DFT results

crystal; system; method; remark; change in energy once the other metal atoms can change sites [eV]
NiF2(110); vacancy left by removing a top Ni atom (originally bonded to 5 F) and 2 F, 1.20 nm² cell; rev-vdW-DF2//r2SCAN+rVV10; "not checked against measurements; its electronic state is in doubt"; -0.77